Calculated properties

transition-state theory on PBEsol with r2SCAN+rVV10's prefactor predicts that a single Cu adatom on Cu(100) with Zr in a quarter of its top layer (remark: not checked against measurements; the adatom is metastable, as it's lower once it enters or rearranges the surface; the adatom is partly embedded, or the surface buckles under it; the added element's arrangement is assumed; the prefactor is assumed, and may be tenfold off) has a rate per path of the adatom exchange mechanism with a surface-layer atom at 25 °C of 16000 s⁻¹, a rate per path of the adatom exchange mechanism with a surface-layer atom at 100 °C of 870000 s⁻¹, a rate per path of the adatom exchange mechanism with a surface-layer atom at 250 °C of 8.3e+07 s⁻¹ and a rate per path of the adatom exchange mechanism with a surface-layer atom at 400 °C of 1e+09 s⁻¹.
transition-state theory on PBEsol gives an individual Rh atom on the (100) surface of Mo (remark: the same calculation in r2SCAN+rVV10 missed its lab check on barriers; a lower route may have been missed; probably depends on the cell's size; the prefactor is assumed, and may be tenfold off) a rate per path of the adatom exchange mechanism with a surface-layer atom at 25 °C of 0.00012 s⁻¹, a rate per path of the adatom exchange mechanism with a surface-layer atom at 100 °C of 0.23 s⁻¹, a rate per path of the adatom exchange mechanism with a surface-layer atom at 250 °C of 1200 s⁻¹ and a rate per path of the adatom exchange mechanism with a surface-layer atom at 400 °C of 140000 s⁻¹.